intermetallic Ti3Ga2Al3 (Pmmm) by r2SCAN -> ratio of absorption cross-section to particle volume for a small sphere suspended in water at wavelengths of 400 to 700 nm 14 μm²/μm³, ratio of absorption cross-section to particle volume for a small sphere suspended in water at wavelengths of 700 to 1350 nm 5.4 μm²/μm³
strontium magnesium protactinium nitride (SrMgPaN3) (P21/m) by r2SCAN -> 6d-projected electron count per Pa site in the occupied bands 2.2, normalized first moment of the occupied Pa 6d projected density of states about the VBM -2.39 eV, 5f-projected electron count per Pa site in the occupied bands 1.6, normalized first moment of the occupied Pa 5f projected density of states about the VBM -1.07 eV, 2p-projected electron count per N site in the occupied bands 4.3, normalized first moment of the occupied N 2p projected density of states about the VBM -1.47 eV
intermetallic Zn7Al3 (C2/m) by r2SCAN -> nearest-neighbour Zn–Al distance 2.72 Å, NN Zn–Zn separation 2.74 Å
LiAgCl2 (P-4m2) by r2SCAN shifted to the HSE06 gap -> index of refraction at 589 nm for light polarized perpendicular to the c-axis 1.74, refractive index n_c at 589 nm 1.76
NaUI4 (C2/m) by r2SCAN+rVV10 -> volume 41.4 Å³/atom
palladium rhodium selenide (PdRh5Se8) (F-43m) by r2SCAN -> volume 19.8 Å³/atom
chromium monoboride (Cmcm) by r2SCAN -> largest sphere-integrated spin magnetisation 0.59 μ_B
intermetallic Ag3Au2Zn3 (Pmmm) by r2SCAN -> ΔE_f -0.12 eV atom⁻¹
orthorhombic TiNiSi (Pnma) by r2SCAN -> stiffness coefficient c11 310 GPa, stiffness coefficient c12 127 GPa, stiffness coefficient c13 102 GPa, stiffness coefficient c22 292 GPa, stiffness coefficient c23 136 GPa, stiffness coefficient c33 349 GPa
intermetallic Mg5Rh2Pd (Pbam) by r2SCAN -> ΔE_f -0.46 eV atom⁻¹
orthorhombic Pt3Si by r2SCAN -> N_5d(E_F) of Pt in states/(eV·Pt atom) 0.20, N_3p(E_F) of Si in states/(eV·Si atom) 0.15
lithium hydrogen tartrate (P21) by r2SCAN+rVV10 -> dE_g/dP -23.2 meV/GPa, calculated V(dE_g/dV) 0.61 eV, calculated logarithmic volume derivative of the minimum direct bandgap 0.52 eV, bulk modulus −V(∂P/∂V) 26.1 GPa